Simulation summary

With r²SCAN, we obtain for Pt3Ag (space group Pm-3m) a B0 of 223 GPa.
Calculations on MnP-type RuAs (-2% uniaxial strain along [001]) with PBEsol yield a volume per atom of 14.9 Å³ per atom.